DFT results

DD-PBE0 run on oxygen vacancy in amorphous mixed In–W oxide, metal ratio In:W = 5:1, mean across sites (remark: a learned potential made the glass; not checked against measurements) finished: lowest single-hop barrier (charge +2, the vacancy moves) = 0.64 eV
DFT-r2SCAN run on amorphous indium gallium zinc oxide with an atomic ratio of In:Ga:Zn = 1:4:1, O atom (bonded to 1 In, 2 Ga and 1 Zn; 2.77 Å from the defect) at interstitial H (charge -1; as H on metal; nearest metals Ga at 1.6 Å, Ga at 1.8 Å, Zn at 2.8 Å, Ga at 3.1 Å and In at 3.2 Å) (remark: such values missed their lab check; a learned potential made the glass; usually not the lowest form at this charge; the sign means little, as η is near 1) finished: quadrupole coupling C_Q of ¹⁷O = 1.97 MHz, field-gradient asymmetry η = 0.94
RPBE run on a single Cl adatom on Al(110) (remark: the same calculation in r2SCAN+rVV10 missed its lab check on barriers) finished: hopping diffusion barrier in the easiest direction = 0.179 eV, hopping diffusion barrier in the second easiest direction = 0.402 eV
HSE06 on r2SCAN+rVV10 geometries run on monoclinic (P21/c) ZrO2 with Sr on 6.25% of the cation sites and Mo on 6.25% of the cation sites, stress-free, one quasi-random Zr28Sr2Mo2O64 cell (remark: not checked against measurements) finished: theoretical band gap (counting any defect levels) = 3.1 eV
HSE06-D3(BJ) on r2SCAN+rVV10 geometries run on one Br atom on free-standing monolayer h-BN with a four-atom hole (one N and its three neighbours), at its deepest site (remark: bonds of the sheet break open) finished: net spin moment = 1 μB, size of the largest atomic moment that opposes the main one (in its PAW sphere) = 0.55 μB, size of the largest atomic moment (in its PAW sphere) = 0.63 μB, theoretical gap between the filled and empty levels at Γ (in a periodic sheet of 68 atoms) = 1.65 eV
LAK ΔSCF on r2SCAN geometries run on monoclinic HfO2(010) between TiN(001) electrodes, Ti atom (bonded to 5 N at 2.05 to 2.13 Å and 1 O at 2.14 Å; bonded to the added O; 2.1 Å into the electrode from the electrode's outer plane) at interstitial O (2.3 Å into the electrode from the electrode's outer plane) in a stack (remark: atoms' shifts narrowly missed their lab check; one small model of the interface; the stack has a lower, rebuilt form; includes a wider rearrangement of the stack; atoms move off their sites) finished: core-level Ti 2p3/2 binding energy (from the Fermi level, calibrated to one measured line) = 454.86 eV, core-level Ti 2p binding-energy shift (relative to the mean line inside the electrode without the defect) = -0.11 eV
ωB97M-V/C-PCM//B3LYP-D4 run on aqueous cleavage of the Si-O bond of SiF-O at a corner of the cube Si8O12, whose other corners bear H (a cluster model of SiO2) by HF2⁻, microsolvated by 3 extra waters, 1 mol/L etchant, associative route (remark: this method missed its lab check) finished: Gibbs energy of the reactant complex relative to the separated reactants (25 °C) = 36.9 kJ/mol, Gibbs energy of the first transition state relative to the separated reactants (Si-F forms, 25 °C) = 49.4 kJ/mol, Gibbs energy of the first intermediate relative to the separated reactants (adduct, 25 °C) = 26.5 kJ/mol, Gibbs energy of the second transition state relative to the separated reactants (Si-F forms and H transfer, 25 °C) = 49.1 kJ/mol, Gibbs energy of the second intermediate relative to the separated reactants (adduct, 25 °C) = 39.6 kJ/mol, Gibbs energy of the third intermediate relative to the separated reactants (adduct, 25 °C) = 20.8 kJ/mol
DFT-r2SCAN run on an N dangling bond (backed by two Si and one Ga) with Se in place of the N near the interface of Si3N4 on the polar faces of Al0.25Ga0.75N, 1.3 Å into the amorphous Si3N4 from interface 1, the metal face, (0001), of Al0.25Ga0.75N against Si3N4 (remark: one site in one model; shallow levels aren't counted; the defect moves or rebonds away from this site) finished: stable charge with the Fermi level at the VBM of Al0.25Ga0.75N = 2 e, stable charge with the Fermi level at the CBM of Al0.25Ga0.75N = 0.00 e